{"compound": "RbErS₂", "space_group": "R-3m, No. 166", "method": "GW (G0W0 from r²SCAN)", "remark": "4f levels left out", "calculated band gap [eV]": 4.09}
{"compound": "sillenite Bi₁₂ZrO₂₀", "method": "r²SCAN", "calculated band gap [eV]": 2.72}
{"compound": "Sc₃AsN", "space_group": "Cmcm, No. 63", "method": "r²SCAN", "calculated band gap [eV]": 0.00}
{"compound": "Al2SiTe", "space_group": "Pna21", "method": "HSE", "calculated band gap [eV]": 1.63}